Calculated properties

r2SCAN run on Na4BaSb2 [R-3m, No. 166] finished: energy of formation = -0.77 eV per atom
rev-vdW-DF2 run on Ga3AlPSb3 [R3m, No. 160] (remark: doubtful: it includes the strain energy of another functional's geometry) finished: energy of formation = -0.16 eV per atom
r2SCAN run on YPdIn [P-62m, No. 189] finished: energy of formation = -0.92 eV per atom
LAK run on Cd4Se3O [P-43m, No. 215] finished: energy of formation = -0.89 eV per atom
PBEsol run on B6SbP5 [P31m, No. 157] finished: energy of formation = -0.26 eV per atom
r2SCAN run on Ti3Mo2Zr3C8 [P3m1, No. 156] finished: energy of formation = -0.19 eV per atom
LDA+SOC run on ZnAs2 [P-3m1] (remark: doubtful: it includes the strain energy of another functional's geometry) finished: energy of formation = 0.09 eV per atom [lab value: ZnAs2 (P21/c): formation enthalpy = -10 kcal/mol (298 K)]
PET-OMat-S (machine-learned potential) run on KAg3ZrSe4 [P-43m, No. 215] finished: energy of formation = -0.76 eV per atom
PET-OMAD-S (machine-learned potential) run on Ba3SrAg4Te6 [Cm] finished: energy of formation = -1.01 eV per atom
SOGGA run on RbIrS2 [R-3m] finished: energy of formation = -0.72 eV per atom
SevenNet-l3i5 (machine-learned potential) run on Ti4S3O3 [C2, No. 5] finished: energy of formation = -2.08 eV per atom
LDA run on TeAsBr [P63mc] finished: energy of formation = -0.39 eV per atom
PBEsol run on Ir5Si [Cmmm, No. 65] finished: energy of formation = -0.09 eV per atom
r2SCAN run on Ga2Al3P3As2 [Imm2, No. 44] finished: energy of formation = -0.61 eV per atom
r2SCAN+rVV10 run on HfSn4Se9Te [P3m1, No. 156] finished: energy of formation = -0.61 eV per atom
r2SCAN-L run on CaZnO2 [P-4m2, No. 115] finished: energy of formation = -2.22 eV per atom